DFT results

Calculations on the transition state of the gas-phase reaction Hf(CH3)2Cp2 + HOSiH2OSiH2OH → Hf(OSiH2OSiH2OH)(CH3)2Cp + CpH (singlet path, step 1 of 2; path: direct proton transfer from the second OH; second reactant: a molecular model of a pair of neighbouring silanols; surface modeled: silica) with ωB97X-D3(BJ) yield a Hf–O distance (bond formed in the reaction) of 2.41 angstrom, a bond order (Mayer) of the Hf–O bond formed on going from reactants to products of 0.28, a H–C distance (bond formed in the reaction) of 1.40 angstrom, a bond order (Mayer) of the H–C bond formed on going from reactants to products of 0.49, a H–O distance (bond formed in the reaction) of 2.72 angstrom and a bond order (Mayer) of the H–O bond formed on going from reactants to products of 0.00.